Computed values

Co4NiCu (P3m1, No. 156), Fe-for-Co substitution (Fe_{Co}) (site 4 of 8), doped with 12.5% iron / r²SCAN / unit-cell parameter a 2.477 Å / unit-cell parameter c 24.57 Å / mean distance between the dopant and its 12 nearest neighbours 2.527 Å / per-atom volume change ΔV/V0 1.008 %